{"formula": "peroxo species hosting self-trapped holes (charge state +2) in amorphous In-Ga-Zn-O (cation composition 1:1:4)", "case": "Fermi level at the conduction band minimum, against the perfect film", "xc": "r²SCAN", "remark": "a learned potential made the glass; not checked against measurements, and a related check on crystals missed", "standard deviation over sites at the top of the valence band of the formation energy (charge +2) [eV]": 0.44}
{"formula": "the reaction CH3* → CH2* + H* on Ni-terminated δ-Ni2Si(100) (axes b < a < c)", "xc": "RPBE//rev-vdW-DF2", "remark": "the saddle has no imaginary mode on a rigid slab", "forward activation barrier from the adsorbed reactant [eV]": 0.78}